{"compound": "HfSnO4", "space_group": "P-4m2, tetragonal", "method": "HSE06 hybrid DFT", "E_form [eV/atom]": -2.54}
{"compound": "monoclinic gallium(III) sulfide", "space_group": "Cc, monoclinic", "method": "DFT (PBE)", "density [g/cm^3]": 3.42, "formation energy ΔE_cp relative to the most competing phases [meV atom⁻¹]": -21, "atomization energy per atom [eV/atom]": 3.56, "experiment": "density 3.7 g/cm³, cohesive energy 3.92 eV per atom (heats of formation)"}
{"compound": "Rb2TcNCl5", "space_group": "Pnma, orthorhombic", "method": "r²SCAN+rVV10", "E_form [eV/atom]": -1.46}
{"compound": "Zr3Ti2Sb3S", "space_group": "P63/mcm, hexagonal", "method": "r2SCAN meta-GGA", "calculated VBM–CBM gap [eV]": 0.00}
{"compound": "Ni2SeBr2", "space_group": "P63/mmc", "method": "r²SCAN+rVV10", "calculated VBM–CBM gap [eV]": 1.49}
{"compound": "cubic manganese hexafluorozirconate", "method": "r²SCAN+U", "density [g/cm^3]": 3.08, "formation energy ΔE_cp relative to the most competing phases [meV atom⁻¹]": 17, "experiment": "density 3.177 g/cm³ (cubic, ordered ReO3 type, X-ray density)"}
{"compound": "InThF7", "space_group": "Pmmm, orthorhombic", "method": "HSE06 hybrid DFT", "net magnetic moment μ [Bohr magnetons per atom]": 0.00}
{"compound": "LiZnGe", "space_group": "P-6m2, hexagonal", "method": "r2SCAN meta-GGA", "E_form [eV/atom]": -0.27}